Crystal & Symmetry & System & Functional & Remark & Result \\
\hline
NaSr$_{2}$Pb$_{2}$B$_{3}$N$_{6}$ & #69 & - & HISS & - & directional harmonic mean hole mass ⟨1/m$_{h}$*⟩⁻¹ 0.501 mₑ; modulus of rigidity (Hill average) 44.09 GPa; aggregate Young's modulus Y (VRH) 112.5 GPa; Hill-averaged Poisson ratio 0.276; isotropic aggregate V$_{P}$ 5.014 km s⁻¹; transverse sound velocity v$_{t}$ of the polycrystalline aggregate 2.788 km s⁻¹ \\
Pb3SSeTe & P21/m & - & r2SCAN+rVV10 & - & directional harmonic mean hole mass ⟨1/m$_{h}$*⟩⁻¹ 0.347 mₑ \\
Hg$_{2}$Al$_{3}$GaSe$_{4}$ & #8 & - & AK13 & - & directional harmonic mean hole mass ⟨1/m$_{h}$*⟩⁻¹ 1.618 mₑ \\
ZnSnP2 & Fdd2 & - & HSE06 hybrid DFT & - & directional harmonic mean hole mass ⟨1/m$_{h}$*⟩⁻¹ 0.201 mₑ \\
Fr$_{2}$Cs$_{2}$CuBr$_{3}$ & #65 & - & HSE06 hybrid DFT & - & directional harmonic mean hole mass ⟨1/m$_{h}$*⟩⁻¹ 1.865 mₑ; mixing energy relative to Fr$_{4}$CuBr$_{3}$ and Cs$_{4}$CuBr$_{3}$ in the Cmmm structure -0.121 meV per atom \\
InRhF$_{6}$ & #12 & - & SCAN & doubtful & directional harmonic mean hole mass ⟨1/m$_{h}$*⟩⁻¹ 7.849 mₑ \\
RuSeTe & #14 & - & DFT (PBEsol) & - & directional harmonic mean hole mass ⟨1/m$_{h}$*⟩⁻¹ 0.525 mₑ; modulus of rigidity (Hill average) 78.95 GPa; aggregate Young's modulus Y (VRH) 198.0 GPa; Hill-averaged Poisson ratio 0.254; isotropic aggregate V$_{P}$ 5.328 km s⁻¹ \\
SrSbO$_{3}$ & #146 & - & EV93 & doubtful & directional harmonic mean hole mass ⟨1/m$_{h}$*⟩⁻¹ 5.387 mₑ \\
AlGa4NP4 & P1 & - & DFT (PBEsol) & - & directional harmonic mean hole mass ⟨1/m$_{h}$*⟩⁻¹ 0.290 mₑ; mixing energy relative to Al$_{5}$NP$_{4}$ and Ga$_{5}$NP$_{4}$ in the I$\bar{4}$ structure -6.594 meV per atom \\
K4ICl3 & Pm-3m & - & DFT-LDA & - & directional harmonic mean hole mass ⟨1/m$_{h}$*⟩⁻¹ 1.048 mₑ; modulus of rigidity (Hill average) 9.94 GPa; aggregate Young's modulus Y (VRH) 25.67 GPa; max. Γ phonon freq. (computed cell) 199.3 cm-1; mixing energy relative to KCl and KI in the Fm$\bar{3}$m structure 52.68 meV per atom; Hill-averaged Poisson ratio 0.291 \\
MgSn$_{3}$O$_{4}$ & #107 & - & r2SCAN meta-GGA & doubtful: differences from other cells or methods may come from unequal k-meshes, smearings or other settings & directional harmonic mean hole mass ⟨1/m$_{h}$*⟩⁻¹ 0.950 mₑ \\
Al2BP2As & P3m1 & - & PBEsol+D3(BJ) & - & directional harmonic mean hole mass ⟨1/m$_{h}$*⟩⁻¹ 0.274 mₑ \\
CdTiTeO$_{6}$ & #149 & - & r2SCAN+D3(BJ)-ATM & doubtful & directional harmonic mean hole mass ⟨1/m$_{h}$*⟩⁻¹ 1.935 mₑ \\
Rb$_{2}$SSe$_{2}$ & #36 & - & DFT (PBEsol) & - & directional harmonic mean hole mass ⟨1/m$_{h}$*⟩⁻¹ 2.134 mₑ; modulus of rigidity (Hill average) 8.05 GPa; aggregate Young's modulus Y (VRH) 20.33 GPa; max. Γ phonon freq. (computed cell) 346.8 cm-1; Hill-averaged Poisson ratio 0.263; isotropic aggregate V$_{P}$ 2.578 km s⁻¹ \\
IrBr$_{3}$ & #12 & - & rev-vdW-DF2 & - & directional harmonic mean hole mass ⟨1/m$_{h}$*⟩⁻¹ 1.345 mₑ \\
Hg2Zn3Te5 & Cm & - & DFT (PBEsol) & doubtful: the gap is so narrow that the bands may be inverted & directional harmonic mean hole mass ⟨1/m$_{h}$*⟩⁻¹ 0.073 mₑ \\
Rb$_{5}$Cl$_{4}$I & #12 & - & mTASK & doubtful & directional harmonic mean hole mass ⟨1/m$_{h}$*⟩⁻¹ 2.763 mₑ \\
Ga$_{4}$Se$_{3}$S & #12 & - & PBEsol+D3(BJ) & - & directional harmonic mean hole mass ⟨1/m$_{h}$*⟩⁻¹ 0.297 mₑ \\
Cs$_{5}$CuSb$_{2}$ & #166 & - & DFT-LDA & - & directional harmonic mean hole mass ⟨1/m$_{h}$*⟩⁻¹ 0.810 mₑ \\
BaSr$_{3}$Ni$_{2}$H$_{8}$ & #38 & - & r2SCAN meta-GGA & doubtful: the gap is so narrow that the bands may be inverted & directional harmonic mean hole mass ⟨1/m$_{h}$*⟩⁻¹ 0.542 mₑ \\
LiNaPb2Br6 & R3 & - & DFT (PBEsol) & - & directional harmonic mean hole mass ⟨1/m$_{h}$*⟩⁻¹ 1.198 mₑ \\
Ba$_{3}$TaN$_{3}$ & #63 & - & r2SCAN meta-GGA & - & directional harmonic mean hole mass ⟨1/m$_{h}$*⟩⁻¹ 0.969 mₑ \\
InTaOBr4 & C2 & sheet, 1 layer & r2SCAN+rVV10 & - & directional harmonic mean hole mass ⟨1/m$_{h}$*⟩⁻¹ 0.480 mₑ \\
W2Mo3Se10 & Cm & - & r2SCAN+D3(BJ) & - & directional harmonic mean hole mass ⟨1/m$_{h}$*⟩⁻¹ 0.876 mₑ \\